{"compound": "BaFe2Al9 intermetallic", "space_group": "P6/mmm, hexagonal", "system": "C_i^0 defect, 24-atom cell, from the pure elements", "method": "r2SCAN-L", "remark": "doubtful: it includes the strain energy of another functional's geometry", "energy of formation [eV]": 2.25}
{"compound": "Cs2RuCl5Br", "space_group": "I4mm, tetragonal", "system": "V_Ru^0 defect, 36-atom cell, from the pure elements", "method": "PBEsol", "energy of formation [eV]": 3.25}
{"compound": "yttrium iron gallium carbide (YFe2Ga2C)", "space_group": "P4/mmm, tetragonal", "system": "C_Ga^0 defect, 24-atom cell, from the pure elements", "method": "r²SCAN", "remark": "doubtful: the cells may be in different spin or electronic states, so their differences needn't come from the stated change", "energy of formation [eV]": 1.33}
{"compound": "Zr2Ta4C5Si", "space_group": "Pm, monoclinic", "system": "V_Ta^0 defect (6-fold site), 24-atom cell, from the pure elements", "method": "rVV10", "remark": "doubtful: it includes the strain energy of another functional's geometry", "energy of formation [eV]": 4.36}
{"compound": "ordered Sr4As0.5P2.5", "space_group": "I-4, tetragonal", "system": "H_i^0 defect, 28-atom cell, from the pure elements", "method": "LDA", "remark": "doubtful: it includes the strain energy of another functional's geometry", "energy of formation [eV]": -0.81}
{"compound": "KAcSeTe", "space_group": "R3m, rhombohedral", "system": "Se_Te^0 defect, 28-atom cell, from the pure elements", "method": "SCAN", "remark": "doubtful: it includes the strain energy of another functional's geometry", "energy of formation [eV]": -0.69}
{"compound": "Sr2Au3Ga intermetallic", "space_group": "Pmm2, orthorhombic", "system": "V_Au^0 defect (next to 1 Au and 2 Ga), 24-atom cell, from the pure elements", "method": "PET-OMAD-S (machine-learned potential)", "energy of formation [eV]": 1.50}
{"compound": "ZrTa2 intermetallic", "space_group": "Fd-3m, cubic", "system": "V_Zr^0 defect, 24-atom cell, Ta-rich", "method": "HSE06", "remark": "doubtful: it includes the strain energy of another functional's geometry", "energy of formation [eV]": 3.79}
{"compound": "Y4Rh3Au", "space_group": "P4/mmm", "system": "neutral Au-on-Rh antisite (site 1 of 2), 32-atom cell, from the pure elements", "method": "HSE06", "remark": "doubtful: it includes the strain energy of another functional's geometry", "energy of formation [eV]": 0.53}
{"compound": "Y4FeGa12", "space_group": "Im-3m", "system": "neutral Ga vacancy (5-fold site), 34-atom cell, from the pure elements", "method": "r²SCAN", "remark": "doubtful", "energy of formation [eV]": 1.51}
{"compound": "ordered Ta0.375Nb0.625P", "space_group": "Cm, monoclinic", "system": "V_P^0 defect (site 4 of 8), 32-atom cell, from the pure elements", "method": "HSE06", "remark": "doubtful: it includes the strain energy of another functional's geometry", "energy of formation [eV]": 4.77}
{"compound": "Zr4NiSn intermetallic", "space_group": "P4/mcc, tetragonal", "system": "V_Sn^0 defect, 24-atom cell, from the pure elements", "method": "PET-OMat-S (machine-learned potential)", "energy of formation [eV]": 1.88}
{"compound": "lanthanum zirconium tantalum nitride (LaZrTaN3)", "space_group": "P21/m, monoclinic", "system": "La_Zr^0 defect, 24-atom cell, from the pure elements", "method": "SevenNet-l3i5 (machine-learned potential)", "energy of formation [eV]": 1.29}
{"compound": "lithium niobium telluride (LiNbTe2)", "space_group": "P63/mmc, hexagonal", "system": "Li_Nb^0 defect, 32-atom cell, from the pure elements", "method": "MS0", "remark": "doubtful: it includes the strain energy of another functional's geometry", "energy of formation [eV]": 1.42}
{"compound": "Ca4MgAg intermetallic", "space_group": "P4/mmm, tetragonal", "system": "Mg_Ca^0 defect (4-fold site), 24-atom cell, from the pure elements", "method": "r²SCAN", "energy of formation [eV]": 0.17}
{"compound": "InGa6P2As5", "space_group": "Imm2, orthorhombic", "system": "P_As^0 defect (site 1 of 5), 28-atom cell, from the pure elements", "method": "SevenNet-l3i5+D3(BJ) (machine-learned potential)", "energy of formation [eV]": -0.15}
{"compound": "Y2SiS", "space_group": "I41/amd, tetragonal", "system": "V_Y^0 defect, 32-atom cell, from the pure elements", "method": "PBEsol", "energy of formation [eV]": 5.09}
{"compound": "strontium gold nitride (Sr6AuN)", "space_group": "C2/m, monoclinic", "system": "V_N^0 defect, 32-atom cell, from the pure elements", "method": "rev-vdW-DF2", "remark": "doubtful: it includes the strain energy of another functional's geometry", "energy of formation [eV]": 1.57}
{"compound": "La6GeP2Te3", "space_group": "P-1, triclinic", "system": "V_Te^0 defect (site 1 of 2), 36-atom cell, from the pure elements", "method": "PBEsol", "energy of formation [eV]": 3.89}
{"compound": "cesium potassium zinc antimonide (Cs2K2ZnSb2)", "space_group": "R-3m, rhombohedral", "system": "Sb_Zn^0 defect, 28-atom cell, from the pure elements", "method": "r2SCAN+D4", "energy of formation [eV]": 0.44}
{"compound": "Pd2CuSn intermetallic", "space_group": "P4/mmm, tetragonal", "system": "V_Sn^0 defect, 32-atom cell, from the pure elements", "method": "HSE06", "remark": "doubtful: it includes the strain energy of another functional's geometry", "energy of formation [eV]": 1.87}
{"compound": "Chevrel-phase YMo6S8", "system": "V_S^0 defect (next to 4 Mo), 30-atom cell, from the pure elements", "method": "LDA", "remark": "doubtful: it includes the strain energy of another functional's geometry", "energy of formation [eV]": 4.12}
{"compound": "lithium oxide (LiO)", "space_group": "P-6m2, hexagonal", "system": "V_Li^0 defect (site 2 of 2), 48-atom cell, O-rich", "method": "SevenNet-0 (machine-learned potential)", "energy of formation [eV]": -0.19}
{"compound": "ScPdNiGa intermetallic", "space_group": "F-43m, cubic", "system": "Ni_Pd^0 defect, 32-atom cell, from the pure elements", "method": "r2SCAN+rVV10", "energy of formation [eV]": 0.56}
{"compound": "Hf4Zr3N7", "space_group": "C2/m", "system": "neutral Hf vacancy (site 2 of 2), 42-atom cell, from the pure elements", "method": "PBEsol", "energy of formation [eV]": 3.22}
{"compound": "Sc5Sb4Se", "space_group": "Immm", "system": "neutral Se-on-Sb antisite (site 2 of 2), 30-atom cell, from the pure elements", "method": "HSE06", "remark": "doubtful: it includes the strain energy of another functional's geometry", "energy of formation [eV]": -1.12}
{"compound": "Ba4PdZn3", "space_group": "Pmm2", "system": "neutral Pd vacancy, 32-atom cell, from the pure elements", "method": "PBEsol", "energy of formation [eV]": 1.46}
{"compound": "ScPd", "space_group": "Pm-3m", "system": "neutral O interstitial, 32-atom cell, Sc-rich", "method": "MACE-MPA-0 (machine-learned potential)", "energy of formation [eV]": -3.42}
{"compound": "CaIrGaAl intermetallic", "space_group": "R3m, rhombohedral", "system": "V_Al^0 defect, 52-atom cell, from the pure elements", "method": "r2SCAN+SOC", "energy of formation [eV]": 2.50}
{"compound": "V2Al intermetallic", "space_group": "I4/mmm, tetragonal", "system": "B_i^0 defect, 27-atom cell, Al-rich", "method": "SCAN+rVV10", "remark": "doubtful: it includes the strain energy of another functional's geometry", "energy of formation [eV]": 0.72}
{"compound": "tantalum platinum selenide (TaPt3Se8)", "space_group": "P-3m1, trigonal", "system": "V_Se^0 defect (site 4 of 4), 36-atom cell, from the pure elements", "method": "PET-MAD-S 1.6 (machine-learned potential)", "remark": "doubtful: it includes the strain energy of another functional's geometry", "energy of formation [eV]": 1.98}
{"compound": "ordered In0.75Al0.25P0.75Sb0.25", "space_group": "Pm, monoclinic", "system": "Al_Sb^0 defect, 32-atom cell, from the pure elements", "method": "r2SCAN+D4", "energy of formation [eV]": 1.75}